Pb3SrTe4 [No. 65], Ag_Sr defect, 1-in-4 replacement | r2SCAN meta-GGA | lattice constant a: 9.251 Å | lattice constant b: 13.09 Å | lattice constant c: 4.608 Å | mean distance from the doped site to its 6 nearest neighbours: 3.145 Å | change in volume per atom: -2.423 %
gallium(II) sulfide (GaS) [No. 166], Te_Ga defect, 1-in-14 replacement | r2SCAN+D3(BJ) | lattice constant a: 3.656 Å | lattice constant c: 23.10 Å | mean distance from the doped site to its 4 nearest neighbours: 2.747 Å | change in volume per atom: 3.245 %
Cd3Mg3S2Se4 [No. 156], Hg_Cd defect (next to 3 S and 1 Se), 1-in-12 replacement | r2SCAN meta-GGA | lattice constant a: 4.221 Å | lattice constant c: 20.53 Å | mean distance from the doped site to its 4 nearest neighbours: 2.609 Å | change in volume per atom: 0.118 %
Ga2TeSe [No. 186], Bi_Te defect, biaxial ε∥ = +0.8% on (0001), doping level 1/8 | rev-vdW-DF2 | lattice constant a: 3.987 Å | lattice constant c: 16.32 Å | mean distance from the doped site to its 3 nearest neighbours: 2.716 Å | change in volume per atom: -0.288 %
Ti2NbSi6 [C222], As substituting for Si (14-fold site), 1 in 24 | r2SCAN meta-GGA | lattice constant a: 4.752 Å | lattice constant b: 8.204 Å | lattice constant c: 6.573 Å | mean distance from the doped site to its 14 nearest neighbours: 2.858 Å | change in volume per atom: 0.387 %
GeSi13 [No. 8], As_Si defect (site 7 of 7), 1-in-65 replacement | r2SCAN meta-GGA | lattice constant a: 6.686 Å | lattice constant b: 27.02 Å | lattice constant c: 3.853 Å | mean distance from the doped site to its 4 nearest neighbours: 2.448 Å | change in volume per atom: 0.008 %
NbSe2I2, sheet | r2SCAN meta-GGA | lattice constant a: 7.251 Å | lattice constant b: 12.12 Å | height between the outermost atoms: 4.370 Å
CuRhGe [P-62m], Sn substituting for Ge (next to 6 Cu and 3 Rh), 1 in 9 | r2SCAN meta-GGA | lattice constant a: 6.642 Å | mean distance from the doped site to its 9 nearest neighbours: 2.659 Å | change in volume per atom: 1.711 %
PdCoY4 [No. 15] | r2SCAN meta-GGA | lattice constant a: 8.800 Å | lattice constant b: 13.29 Å | lattice constant c: 6.202 Å | density: 5.737 g/cm³ | mean distance to the nearest neighbour: 2.818 Å | β of the conventional cell: 123.8 °
stannite-type CZTS, Cd_Cu defect, 1-in-10 replacement | r2SCAN meta-GGA | lattice constant a: 5.458 Å | lattice constant c: 10.92 Å | mean distance from the doped site to its 4 nearest neighbours: 2.520 Å | change in volume per atom: 2.635 %
Mg2Zn5O7 [Immm] | r2SCAN meta-GGA | lattice constant a: 3.009 Å | lattice constant b: 4.247 Å | lattice constant c: 21.04 Å
Zn4S2SeTe [No. 6], As_S defect (site 1 of 2), biaxially strained by -2.4% in the (001) plane ({10-10} in parent hexagonal indices), 1 out of 8 replaced | DFT (PBEsol) | lattice constant a: 6.349 Å | lattice constant b: 3.866 Å | lattice constant c: 7.034 Å | mean distance from the doped site to its 4 nearest neighbours: 2.362 Å | change in volume per atom: 0.604 %
Ca2CuGa3Al4 [C222], Hg substituting for Ga (5-fold site), 1 in 9 | r2SCAN meta-GGA | lattice constant a: 5.900 Å | lattice constant b: 5.910 Å | lattice constant c: 11.12 Å | mean distance from the doped site to its 5 nearest neighbours: 2.670 Å | change in volume per atom: 0.856 %
Ga6PdPtBa2 [No. 166], Hg_Ga defect, 1-in-18 replacement | r2SCAN meta-GGA | lattice constant a: 6.612 Å | lattice constant c: 17.99 Å | mean distance from the doped site to its 6 nearest neighbours: 2.865 Å | change in volume per atom: 1.313 %
tetragonal perovskite potassium niobate, Ra_K defect, 1-in-6 replacement | DFT (PBEsol) | lattice constant a: 4.010 Å | lattice constant c: 4.010 Å | mean distance from the doped site to its 12 nearest neighbours: 2.831 Å | change in volume per atom: 0.620 %
WBaO3 [No. 221] | r2SCAN meta-GGA | lattice constant a: 4.050 Å | density: 9.230 g/cm³ | mean distance to the nearest neighbour: 2.193 Å | mean distance from W to its 6 nearest neighbours: 2.025 Å
Ni2PtPdFe2Co2 [No. 10] | DFT (PBEsol) | lattice constant a: 4.441 Å | lattice constant b: 2.580 Å | lattice constant c: 4.458 Å | density: 11.26 g/cm³ | mean distance to the nearest neighbour: 2.534 Å | mean distance from Pd to its 12 nearest neighbours: 2.567 Å
SrCaAgBi [F-43m], Se substituting for Bi, 1 in 8 | r2SCAN meta-GGA | lattice constant a: 7.806 Å | mean distance from the doped site to its 8 nearest neighbours: 3.297 Å | change in volume per atom: -1.372 %
TaNb2VO8 [No. 10], Fe_Nb defect, 1-in-4 replacement | r2SCAN meta-GGA | lattice constant a: 4.733 Å | lattice constant b: 3.054 Å | lattice constant c: 9.496 Å | mean distance from the doped site to its 6 nearest neighbours: 2.108 Å | change in volume per atom: -1.395 %
ZrHf3C2 [No. 166] | r2SCAN meta-GGA | lattice constant a: 6.593 Å | lattice constant c: 15.84 Å
In7Au2Ba3 [No. 166], Ga_Au defect, x_Ga = 16.7% | r2SCAN meta-GGA | lattice constant a: 6.379 Å | lattice constant c: 29.06 Å | mean distance from the doped site to its 6 nearest neighbours: 2.904 Å | change in volume per atom: 0.347 %
InNbO4 [P2/c], Ag substituting for In, 1 in 4 | r2SCAN meta-GGA | lattice constant a: 4.845 Å | lattice constant b: 5.804 Å | lattice constant c: 5.160 Å | mean distance from the doped site to its 6 nearest neighbours: 2.175 Å | change in volume per atom: -0.023 %
K2NiF4-type dicalcium silicate, Pd_Ca defect, 1-in-10 replacement | r2SCAN meta-GGA | lattice constant a: 3.551 Å | lattice constant c: 11.76 Å | mean distance from the doped site to its 9 nearest neighbours: 2.524 Å | change in volume per atom: -0.392 %
GaIn3SeS3 [No. 6] | HSE06 hybrid DFT | lattice constant a: 5.108 Å | lattice constant b: 3.916 Å | lattice constant c: 10.36 Å